According to SOGGA, the (001) surface of CoNi2Al4 (space group C2/m) (12.4 Å film) has an E$_{vac}$ − E$_F$ of 4.69 eV. According to r2SCAN+rVV10+SOC, the (110) face of Ru$_2$PtCuAl$_2$ (space group P4/mmm, #123) (6.4 Å thick film) has an E$_{vac}$ − E$_F$ of 4.94 eV. At the DFT-PBEsol level, a (010) film of Mn2Rh3Ge (about 13 Å thick (on the ordered crystal's own axes), with Fe for the outermost Mn) shows an E$_{vac}$ − E$_F$ of 4.80 eV. At the DFT-HSE06 level, the (100) face of Au$_2$Ag$_3$In$_2$ (space group C2/m, #12) (9.6 Å thick film) (remark: doubtful) shows an E$_{vac}$ − E$_F$ of 4.14 eV. At the DFT-r2SCAN level, the (110) surface of Hf3Ru2Ni (space group P4/mmm) (6.8 Å film) shows an E$_{vac}$ − E$_F$ of 4.29 eV. According to DFT-PBEsol, the (010) face of PdNi$_2$Ge$_2$ (space group Pm, #6) (5.5 Å thick film) has an E$_{vac}$ − E$_F$ of 4.81 eV. According to DFT-PBEsol, $\mathrm{Ta_{W}}$ (next to 6 Se) in a sheet of W$_2$Mo$_3$S$_2$Se$_8$ (16.7% Ta substitution) has an E$_{vac}$ − E$_F$ of 5.43 eV. According to MS-B86bl, the (010) face of AgSn$_5$ (space group Cmmm, #65) (22.0 Å thick film) has an E$_{vac}$ − E$_F$ of 4.05 eV. According to DFT-PBEsol, the (110) face of Pt$_3$AuZn$_2$ (space group P4/mmm, #123) (6.0 Å thick film) has an E$_{vac}$ − E$_F$ of 5.25 eV. According to DFT-PBEsol, the (100) face of IrRh$_3$ (space group I4/mmm, #139) (9.5 Å thick film) has an E$_{vac}$ − E$_F$ of 5.34 eV. According to DFT-r2SCAN, the (100) face of ScNi$_2$B$_2$C (space group I4/mmm, #139) (10.0 Å thick film) has an E$_{vac}$ − E$_F$ of 4.45 eV. At the r2SCAN+D3(BJ) level, the (110) surface of Zr4NbPd3 (space group P4/mmm) (9.6 Å film) shows an E$_{vac}$ − E$_F$ of 3.91 eV. According to HSEsol+SOC, the (001) face of PdAu$_2$Al$_6$ (space group Immm, #71) (12.6 Å thick film) has an E$_{vac}$ − E$_F$ of 4.58 eV. At the MS-PBEl level, the (110) face of Mg$_2$TiAu$_3$ (space group P4/mmm, #123) (8.9 Å thick film) shows an E$_{vac}$ − E$_F$ of 3.97 eV. At the rMS-RPBEl level, the (001) face of Ti$_6$C$_2$O (space group P4$_2$/mnm, #136) (18.3 Å thick film) shows an E$_{vac}$ − E$_F$ of 2.98 eV. According to HSEsol, the (100) face of SrRhGa$_3$ (space group I4mm, #107) (8.7 Å thick film) has an E$_{vac}$ − E$_F$ of 3.39 eV. At the DFT-r2SCAN level, the (010) face of La$_2$FeCoCGe$_2$ (space group Cm, #8) (10.1 Å thick film) shows an E$_{vac}$ − E$_F$ of 3.73 eV. At the optB88-vdW level, the (110) surface of Heusler ScPd2Sn (space group Fm-3m) (6.9 Å film) shows an E$_{vac}$ − E$_F$ of 4.07 eV. According to r2SCAN+SOC, the (010) face of HfRh$_6$Al$_5$ (space group Cmmm, #65) (18.9 Å thick film) has an E$_{vac}$ − E$_F$ of 4.96 eV. According to DFT (LDA), a (110) film of Sc$_2$HfGa (about 9 Å thick, orientation given in the ordered crystal's axes, with lead in place of the outermost gallium) has an E$_{vac}$ − E$_F$ of 4.22 eV. According to DFT (LDA), the (101) surface of Mn2AgAl3 (space group P4/mmm) (10.7 Å film) has an E$_{vac}$ − E$_F$ of 4.10 eV. According to DFT-r2SCAN, the (110) face of ordered Hf$_{0.25}$Zr$_{0.75}$N (space group P4/mmm, #123) (9.1 Å thick film) has an E$_{vac}$ − E$_F$ of 1.96 eV. At the r2SCAN+SOC level, the (010) face of CsBiN (space group C2/m, #12) (8.1 Å thick film) shows an E$_{vac}$ − E$_F$ of 2.32 eV. At the BEEF-vdW level, the (11-20) surface of Ta2RuCoSi2 (space group R-3m) (5.9 Å film) shows an E$_{vac}$ − E$_F$ of 4.63 eV. According to DFT-PBEsol, the (110) face of ScHf$_4$Rh$_5$ (space group P4/mmm, #123) (4.6 Å thick film) has an E$_{vac}$ − E$_F$ of 3.92 eV. At the DFT (LDA) level, a (11-20) film of ScAuIn (about 9 Å thick, with Ga for the outermost In) shows an E$_{vac}$ − E$_F$ of 4.36 eV. According to DFT-r2SCAN, the (100) surface of Ti5ZnGa2 (space group I4/mmm) (6.0 Å film) has an E$_{vac}$ − E$_F$ of 4.00 eV. At the DFT-PBEsol level, the (11$\bar{2}$0) face of ScNbC$_2$ (space group P6$_3$/mmc, #194) (4.8 Å thick film) shows an E$_{vac}$ − E$_F$ of 3.56 eV. At the DFT-HSE06 level, the (100) face of YAuBi$_2$ (space group P4/nmm, #129) (9.2 Å thick film) shows an E$_{vac}$ − E$_F$ of 3.88 eV. At the SOGGA level, the (110) surface of NiSe2 (space group I41/amd) (9.7 Å film) shows an E$_{vac}$ − E$_F$ of 4.82 eV. According to DFT-r2SCAN, a (010) film of Pt$_5$Ni (approximately 12 Å thick) (remark: doubtful) has an E$_{vac}$ − E$_F$ of 5.60 eV. At the DFT-r2SCAN level, the (11-20) surface of Zr3TaC2N2 (space group R-3m) (8.0 Å film) shows an E$_{vac}$ − E$_F$ of 2.90 eV.